Calculated properties

Formula	Case	Method	Remark	Average bond length in cation layer 1 from the surface (averaged over both surfaces) [angstrom]	Average bond length in cation layer 2 from the surface (averaged over both surfaces) [angstrom]	Average bond length in cation layer 3 from the surface (averaged over both surfaces) [angstrom]
free-standing (1̄11) slab of monoclinic (P21/c) HfO₂ with 5 cation layers	H₂O coverage of 2 per 44 Å² on each side	r2SCAN+rVV10	not checked against measurements	2.128	2.125	2.124